Computed values

r2SCAN gives an O atom (of a hydroxyl; neighbours In at 2.12 Å (which has 6 O), In at 2.13 Å (6 O); H at 0.963 Å; 0.96 Å from the defect) at interstitial H (charge +1; as a hydroxyl; nearest metals In at 2.6 Å, In at 2.7 Å, Ga at 3.0 Å, Ga at 3.0 Å and Zn at 3.4 Å) in a-InGaZnO4 (remark: such values missed their lab check; a learned potential made the glass; the sign means little, as η is near 1) a quadrupole coupling C_Q of ¹⁷O of -7.48 MHz and a field-gradient asymmetry η of 0.87.